Simulation summary

| Crystal | Symmetry | System | Method | Lowest zone-center optical phonon frequency (negative if imaginary) [cm^-1] |
|---|---|---|---|---|
| CaSrHf2O6 | Amm2 | - | MACE-MPA-0 (machine-learned potential) | -81.45 |
| ordered InAs0.5P0.5 | P-4m2 | ε_biax = +1.2% in the (001) plane | PET-OMAD-S (machine-learned potential) | 58.98 |
| Co3PdSi8 | Cmmm | - | GFN1-xTB (tight binding) | -50.93 |
| MgSe2O5 | C2/c | - | SevenNet-l3i5 (machine-learned potential) | 66.61 |
| K5Cd2As3 | I4/mmm | - | PET-OMat-S (machine-learned potential) | 38.01 |
| hexagonal-diamond Ge | P63/mmc | +3.6% biaxial strain in the (0001) plane, other dimensions held | DFT-LDA | 56.33 |
| AgCrZrSe4 | P2/m | - | SevenNet-l3i5 (machine-learned potential) | 19.44 |
| Mo2SSe2Te | P3m1 | at p = 8 GPa | PET-OMAD-S+D3(BJ) (machine-learned potential) | 50.34 |